Within r2SCAN, an Ag_Al[0] center (site 1 of 2) in hexagonal Ag-Al compound Ag2Al (P-62m) (supercell of 27 atoms) (remark: doubtful) is found to have a mean density of states in a window of roughly ±0.4 eV centred on E_F of 0.194 states/eV per atom. Within PBEsol, Ca10InHg5 (Cm) (middle pair) is found to have a mean density of states in a window of roughly ±0.4 eV centred on E_F of 0.915 states/eV per atom and a pair binding energy (negative = bound) of -0.011 eV. L12 TaRh3 (Pm-3m) was studied in MVS, where its mean density of states in a window of roughly ±0.4 eV centred on E_F equals 0.656 states/eV per atom. A Mo_Ti center in orthorhombic Ni-Ti compound NiTi (Pnma) (1-in-16 replacement) was studied in BEEF-vdW, where its mean density of states in a window of roughly ±0.4 eV centred on E_F equals 1.043 states/eV per atom. A Mn_Co center (site 1 of 3) in trigonal Co-Ni-Cu compound Co3NiCu4 (P3m1) (8.33% Mn-doped) was studied in r2SCAN, where its mean density of states in a window of roughly ±0.4 eV centred on E_F equals 0.645 states/eV per atom, its spin polarization near the Fermi level equals -51.20 %, its total magnetization of the cell equals 24.92 μB and its maximum site-projected spin moment equals 3.506 μB. trigonal Au-Cu-Sn compound AuCuSn2 (P3m1) was studied in r2SCAN-L, where its mean density of states in a window of roughly ±0.4 eV centred on E_F equals 0.351 states/eV per atom. orthorhombic U-Ni-Pt compound UNi3Pt2 (Imm2) was studied in rVV10, where its mean density of states in a window of roughly ±0.4 eV centred on E_F equals 1.654 states/eV per atom and its alloy formation enthalpy from the F-43m parent compounds UPt5 and UNi5 equals 12.73 meV atom⁻¹. Ni3In (Pm-3m) was studied in BLYP, where its mean density of states in a window of roughly ±0.4 eV centred on E_F equals 1.096 states/eV per atom, its spin polarization near the Fermi level equals -29.26 % and its maximum site-projected spin moment equals 0.241 μB.